Calculated properties

formula; method; r(Ti–H) for the bond formed in the first product [Å]; first-product Mayer bond order for the newly created Ti–H bond; net atomic charge of Ti in the first product by Hirshfeld partitioning [e]; H-Cl bond length in the second product (bond formed by the reaction) [Å]; MBO(H–Cl) for the new bond in the second product
protolytic elimination of HCl from TiH3Cl + H2 to form TiH4 in the gas phase; ωB97X-D3(BJ); 1.69; 0.97; 0.57; 1.28; 0.99